DFT results

Ni7PtGa16S32 (space group Cm) by r2SCAN+rVV10 => formation energy -0.7 eV per atom
monoclinic CdK2O2 (space group C2/c) by r²SCAN => formation energy -1.3 eV per atom
tetragonal Al5Ga2RbO2N6 (space group I-4m2) by r2SCAN+rVV10 => formation energy -1.7 eV per atom
orthorhombic Al17Zn2Hf4Li (space group Cmmm) by r²SCAN => formation energy -0.3 eV per atom
trigonal Ba7Na2Si2S7 (space group P31m) by r²SCAN => formation energy -1.9 eV per atom
triclinic Ti8RhGa7O28 (space group P1) by HSE06 => formation energy -2.5 eV per atom
monoclinic Sn2CoCe (space group P21/m) by r²SCAN => formation energy -0.5 eV per atom
monoclinic GaAlO3 (space group C2/m) by r²SCAN => formation energy -2.7 eV per atom
orthorhombic Ti20S21 (space group Pmm2) by r2SCAN+rVV10 => formation energy -1.7 eV per atom
orthorhombic W2RbO5 (space group Pnma) by r²SCAN => formation energy -2.0 eV per atom
hexagonal In2Au6Cu (space group P-62m) by PBEsol => formation energy -0.1 eV per atom
triclinic V4Al3NiO16 (space group P-1) by r2SCAN+U => formation energy -2.5 eV per atom
monoclinic Nb2O5 (space group C2) by r²SCAN => formation energy -2.9 eV per atom [lab value: Nb2O5 (phase not stated): formation enthalpy -455.2 kcal/mol (298 K, combustion calorimetry)]
rhombohedral VTiB2C (space group R-3m) by r²SCAN => formation energy -0.9 eV per atom
rhombohedral Co6Fe6BaB6 (space group R-3m) by r²SCAN => formation energy -0.1 eV per atom
triclinic In15ZnAg16Se16S15At (space group P1) by HSEsol => formation energy -0.5 eV per atom
NaScZr2B5 (space group P-3m1) by r²SCAN => formation energy -0.8 eV per atom
orthorhombic BeAg2GeS4 (space group Pmn21) by HSE06 => formation energy -0.5 eV per atom
pyrite CuS2 by r²SCAN => formation energy -0.2 eV per atom
rhombohedral ZnK4As2 (space group R-3m) by HSE06+D3 => formation energy -0.5 eV per atom
orthorhombic Zn2Ni (space group Cmcm) by r²SCAN => formation energy -0.2 eV per atom
triclinic Al3GaSc2Lu2O12 (space group P-1) by HSE06 => formation energy -3.3 eV per atom
tetragonal Ti2Ba17Cs2O20 (space group P4mm) by r2SCAN+rVV10 => formation energy -2.8 eV per atom
BaC2 (space group P3121) by r²SCAN => formation energy -0.1 eV per atom [lab value: BaC2 (I4/mmm): formation enthalpy -18 kcal/mol (298 K)]
orthorhombic Nb5GaO12 (space group Cmmm) by r²SCAN => formation energy -2.7 eV per atom
orthorhombic CrMgB4 (space group Immm) by r²SCAN => formation energy -0.3 eV per atom
tetragonal Pd8Ir2Co5 (space group I4/m) by r²SCAN => formation energy 0.0 eV per atom
monoclinic InYTlKSe4 (space group P2/m) by r²SCAN => formation energy -1.3 eV per atom
tetragonal Zn3Tc11W9Si37 (space group P4) by r²SCAN => formation energy -0.4 eV per atom
monoclinic Ta2Sr4S9 (space group P2/c) by r²SCAN => formation energy -1.8 eV per atom
GdSn2V8SbO28 (space group P-1) by r²SCAN => formation energy -2.4 eV per atom
monoclinic NiFeAs4 (space group P2/m) by r²SCAN => formation energy -0.2 eV per atom